Computed values

compound, case, method, result
TaS2, "neutral S vacancy in a sheet, 36-atom cell, Ta-rich", SevenNet-l3i5 (machine-learned potential), ΔE_f 0.79 eV
zirconium (Zr), "(10-10)-oriented film, approx. thickness 11 Å, Ti instead of the outermost Zr", DFT (PBEsol), vacuum work function 4.05 eV